Simulation summary

At the transition-state theory on r2SCAN+rVV10 level, the reaction O-H* + Hf(NMe2)4 → O-Hf(NMe2)3* + HNMe2 (Hf(NMe2)4 = tetrakis(dimethylamido)hafnium) at a full inhibitor layer of dichlorodimethylsilane (bound by SiMe2Cl2 + H* → SiC2H6Cl* + HCl; 2.8 per nm²) on amorphous SiO2 with 4.1 OH per nm² (1.45 nm² cell, gas at 10 Pa) (remark: not checked against measurements; from a constrained structure, not a true saddle; one patch of a glass that a learned potential made; the slab has a lower form; with estimated vibrations) shows an Arrhenius activation energy of the reaction from the adsorbed state at 250 °C of 0.11 eV, a log10 of the attempt frequency for reaction from the adsorbed state in s⁻¹ at 250 °C of 9.9, a log10 of the rate constant from the adsorbed state in s⁻¹ at 250 °C of 8.8, a log10 of the reverse rate constant in s⁻¹ at 250 °C of 5.7 and a log10 γ (γ = reaction probability per collision) at 250 °C of -4.9.